Calculated properties

hybrid DFT (HSE06) predicts that the Ge(Al)–N(i) pair in wurtzite AlN (space group P6_3mc) (charge -1, spin 1/2, about Cs symmetry, nucleus: Al with 4 N at 1.87 to 1.89 Å, 3.21 Å from the atom with the most spin, mean of 2 alike) (remark: this charge is never the stable one; the isotropic part lacks core polarization) has a ²⁷Al principal hyperfine constant Aii (smallest in magnitude) of 6.65 MHz, a principal ²⁷Al hyperfine coupling of second-largest magnitude of 7.08 MHz and a largest-magnitude principal value of the ²⁷Al hyperfine tensor of 10.9 MHz.